Relaxed structures from a DFT study of these cases:
- bulk polar (Pca21) Hf0.5Zr0.5O2; ordered alloy, stress-free
- bulk rock-salt TiN; stress-free
- a shorted capacitor of polar (Pca21) Hf0.5Zr0.5O2 (001) between Ti-ended TiN(111) electrodes; 8 cation planes thick, ordered alloy, rock-salt TiN strained to fit the film, abrupt single-domain model

They can include metastable forms, forms that only their symmetry keeps from distorting, and reference structures, such as a clean host or a free molecule. Many lattices were held, and may come from another functional. Learned potentials proposed many of the starting structures, and made any amorphous part.

A periodic stack of film and electrode (24 Hf, 30 N, 95 O, 40 Ti and 24 Zr atoms), relaxed in r2SCAN+rVV10 with its third lattice vector free:
213
Lattice="5.2453 0 0 0.0046 15.1053 0 0.8606 -7.6493 29.9101" pbc="T T T"
Zr 2.641 12.501 0.041
O 0.839 1.434 0.729
O 3.497 5.87 0.674
O 0.874 6.492 0.744
O 0.907 11.432 0.741
O 3.466 0.762 0.816
O 3.555 10.904 0.804
O 4.104 3.426 1.038
O 1.472 3.85 1.057
O 4.137 8.479 1.117
O 1.474 13.879 1.068
O 1.499 8.87 1.207
O 4.14 13.535 1.271
Hf 0.202 2.463 2.407
Zr 2.83 4.843 2.387
Hf 0.272 12.489 2.41
Zr 2.807 -0.223 2.524
Hf 0.259 7.518 2.467
Zr 2.869 9.862 2.485
O 4.563 0.8 3.232
O 1.909 1.469 3.217
O 4.594 5.85 3.182
O 1.977 6.517 3.204
O 2.064 11.593 3.164
O 4.626 10.921 3.291
O 3.874 3.471 3.64
O 1.235 3.845 3.65
O 3.931 8.503 3.707
O 1.28 8.896 3.739
O 1.186 13.868 3.69
Hf 5.135 4.827 4.941
Hf 5.118 -0.197 4.964
Zr 2.503 2.477 4.959
Zr 2.525 7.507 4.995
Hf 5.15 9.858 5.022
Zr 2.552 12.563 4.984
O 3.386 0.803 5.726
O 0.751 1.478 5.725
O 3.394 5.811 5.688
O 0.761 6.499 5.722
O 3.395 10.835 5.717
O 0.784 11.529 5.737
O 1.46 -1.189 6.236
O 4.1 3.467 6.208
O 1.452 3.849 6.21
O 4.11 13.504 6.172
O 4.096 8.481 6.26
O 1.459 8.866 6.269
Zr 2.833 -0.191 7.5
Hf 5.456 2.486 7.49
Zr 2.838 4.825 7.49
Hf 0.233 7.52 7.512
Zr 2.85 9.881 7.52
Hf 0.243 12.558 7.495
O 1.965 1.493 8.219
O 4.597 5.848 8.241
O 1.974 6.527 8.239
O 1.982 11.576 8.232
O 4.59 0.807 8.251
O 4.618 10.876 8.252
O 3.897 3.468 8.741
O 1.259 3.851 8.746
O 3.906 -1.57 8.756
O 1.26 -1.182 8.778
O 3.918 8.508 8.79
O 1.272 8.884 8.796
Zr 2.511 -2.535 10.049
Hf 5.112 -0.215 10.04
Zr 2.519 2.447 10.032
Hf 5.147 4.832 10
Zr 2.529 7.523 10.042
Hf 5.144 9.86 10.041
O 0.723 1.484 10.726
O 3.398 0.793 10.815
O 3.413 5.841 10.759
O 0.786 6.491 10.819
O 3.403 10.858 10.773
O 0.777 11.533 10.765
O 4.092 3.486 11.239
O 4.073 -1.571 11.329
O 1.43 -1.187 11.311
O 1.45 3.85 11.276
O 4.122 8.496 11.333
O 1.477 8.878 11.333
Hf 5.471 -2.567 12.548
Hf 5.448 2.511 12.508
Zr 2.848 4.84 12.531
Hf 5.52 7.535 12.582
Zr 2.888 9.873 12.585
Zr 2.812 -0.247 12.676
O 1.903 1.51 13.131
O 4.647 10.827 13.338
O 1.991 11.559 13.31
O 4.612 5.878 13.357
O 1.981 6.502 13.384
O 4.482 0.955 13.515
O 3.945 3.5 13.72
O 3.975 -1.701 13.849
O 1.175 -1.185 13.811
O 1.323 3.814 13.807
O 3.996 8.464 13.882
O 1.371 8.898 13.887
Zr 2.601 2.26 14.934
Hf 5.196 4.775 15.03
Zr 2.44 -2.436 15.089
Hf 5.142 9.814 15.119
Hf 4.839 -0.238 15.154
Zr 2.546 7.531 15.164
O 0.999 1.163 15.946
O 3.823 -3.93 16.005
O 1.179 -3.906 16.056
O 3.915 3.641 16.124
O 1.259 6.088 16.063
O 3.895 6.16 16.1
O 0.994 -1.436 16.306
O 1.308 3.556 16.326
O 3.764 1.178 16.443
O 1.23 8.661 16.416
O 3.901 8.671 16.402
O 3.725 -1.466 16.56
Zr 2.25 -0.041 17.213
Hf 5.115 -2.88 17.402
Hf 5.142 2.536 17.414
Zr 2.589 4.88 17.407
Hf 5.227 7.25 17.368
Zr 2.578 9.977 17.525
O 0.78 -4.48 18.646
O 3.433 -3.235 18.665
O 0.868 1.184 18.667
O 3.422 2.864 18.65
O 0.748 -1.655 18.839
O 3.341 -0.152 18.93
Ti 4.245 4.401 19.917
Ti 4.266 -4.692 19.988
Ti 1.711 2.891 19.963
Ti 1.599 5.959 19.954
Ti 4.197 7.424 20.033
Ti 1.553 8.99 20.025
Ti 1.649 -3.165 20.058
Ti 4.222 -1.661 20.097
Ti 1.58 -0.153 20.122
Ti 4.213 1.365 20.056
N 5.145 2.882 21.093
N 2.499 4.411 21.095
N 5.106 5.921 21.063
N 2.443 7.451 21.077
N 5.074 8.933 21.14
N 2.495 -4.667 21.165
N 5.122 -3.159 21.16
N 2.476 -1.65 21.205
N 5.085 -0.146 21.195
N 2.489 1.375 21.16
Ti 0.755 1.381 22.335
Ti 3.369 2.903 22.302
Ti 0.725 4.409 22.259
Ti 3.354 5.91 22.265
Ti 0.735 7.421 22.302
Ti 3.338 8.933 22.319
Ti 0.706 -4.656 22.353
Ti 3.366 -3.158 22.366
Ti 0.751 -1.649 22.385
Ti 3.378 -0.132 22.364
N 1.627 2.892 23.536
N 4.247 4.409 23.512
N 1.603 5.918 23.527
N 4.216 7.429 23.546
N 4.227 -4.667 23.589
N 1.613 -3.161 23.598
N 4.237 -1.649 23.602
N 1.611 -0.127 23.602
N 4.242 1.381 23.567
N 1.597 8.939 23.563
Ti 2.489 4.423 24.739
Ti 5.108 -6.175 24.801
Ti 2.488 -4.667 24.827
Ti 2.488 -1.637 24.848
Ti 2.504 1.371 24.816
Ti 5.107 2.885 24.783
Ti 5.077 5.923 24.754
Ti 2.474 7.425 24.788
Ti 5.1 -3.161 24.854
Ti 5.112 -0.132 24.851
N 3.392 2.905 25.936
N 0.774 4.41 25.919
N 3.346 5.909 25.943
N 3.329 -6.176 26.007
N 0.758 -4.659 26.019
N 5.971 -1.63 26.041
N 3.36 -0.131 26.029
N 5.979 1.376 26.021
N 5.942 7.431 25.991
N 3.376 -3.171 26.068
Ti 1.669 2.903 27.033
Ti 4.278 4.398 27.007
Ti 1.618 5.931 27.044
Ti 4.274 -4.718 27.124
Ti 1.629 -3.128 27.108
Ti 4.143 7.417 27.113
Ti 1.532 -6.16 27.152
Ti 4.241 -1.653 27.152
Ti 1.636 -0.128 27.18
Ti 4.192 1.402 27.164
O 5.187 2.993 28.223
O 2.564 4.435 28.202
O 5.08 -6.322 28.394
O 2.304 7.369 28.381
O 2.346 1.458 28.476
O 4.976 5.922 28.47
Zr 3.437 -5.268 29.848
Zr 3.409 -0.167 29.841
Hf 5.964 7.325 29.846
Hf 6.051 -2.751 29.875
Hf 6.073 2.16 29.876
